Calculated properties

## TaZrN<sub>2</sub> (#123)
PBEsol results
cell volume per atom: 11 A^3/atom

## MnAl6 (Cmcm), +0.75% biaxial strain in the (001) plane
PBEsol results
calculated band-gap energy: 0.0 eV
lab value: unstrained MnAl6 (Cmcm): band gap = 0 eV (metallic, no gap)